When a neutral Ir-on-Zn antisite defect (IrZn) in Y2Ir3Zn in R-3m (vs. pure elements, 24 atoms/cell) is calculated with HSE06 (remark: doubtful: it includes the strain energy of another functional's geometry), the formation energy is -0.48 eV.

When a neutral vacant P site (VP) (site 4 of 4) in ordered Ga0.25Al1.75NP in Cm (vs. pure elements, 48 atoms/cell) is calculated with TM (remark: doubtful: it includes the strain energy of another functional's geometry), the formation energy is 1.66 eV.

We ran HSE06 on neutral interstitial N (N_i) in AuAg3 in I4/mmm (Au-rich case, periodic cell with 32 atoms) (remark: doubtful: it includes the strain energy of another functional's geometry) and found that its formation energy is 4.44 eV.

When neutral interstitial F (F_i) in LuCu2O4 in I41/a (vs. pure elements, 28 atoms/cell) is calculated with SevenNet-0 (machine-learned potential), the formation energy is 0.10 eV.

We ran HSE06 on a neutral vacant Cd site (VCd) in ordered Cd0.5Hg0.25Zn0.25Te in Pmm2 (vs. pure elements, 32 atoms/cell) (remark: doubtful: it includes the strain energy of another functional's geometry) and found that its formation energy is 2.93 eV.

We ran HSE06 on neutral interstitial N (N_i) in Sc2HfIr9 in P4/mmm (vs. pure elements, 24 atoms/cell) (remark: doubtful: it includes the strain energy of another functional's geometry) and found that its formation energy is 0.59 eV.

We ran HSE06 on a neutral vacant O site (VO) in Ti8C5O3 in R-3m (vs. pure elements, 32 atoms/cell) (remark: doubtful: it includes the strain energy of another functional's geometry) and found that its formation energy is 4.51 eV.

We ran PBEsol on a neutral vacant Ir site (VIr) in Sr2IrN2 in I4/mmm (vs. pure elements, 25 atoms/cell) and found that its formation energy is 1.91 eV.

We ran r2SCAN on a neutral Sn-on-Cu antisite defect (SnCu) (next to 10 Cu and 2 Sn) in Cu8Sn in I4/mmm (Cu-rich case, periodic cell with 27 atoms) (remark: doubtful) and found that its formation energy is 0.97 eV.

When a neutral native Ba interstitial (Ba_i) in Ba2SrPd9 in C2/m (vs. pure elements, 36 atoms/cell) is calculated with HSE06 (remark: doubtful: it includes the strain energy of another functional's geometry), the formation energy is 1.19 eV.

We ran N12 on a neutral vacant Pt site (VPt) (11-fold site) in CrPt5P in P4/mmm (vs. pure elements, 28 atoms/cell) (remark: doubtful: it includes the strain energy of another functional's geometry) and found that its formation energy is 1.47 eV.

When a neutral vacant Sb site (VSb) in LaPt5Sb in P-1 (vs. pure elements, 42 atoms/cell) is calculated with r²SCAN+rVV10 (remark: doubtful: it includes the strain energy of another functional's geometry), the formation energy is 3.24 eV.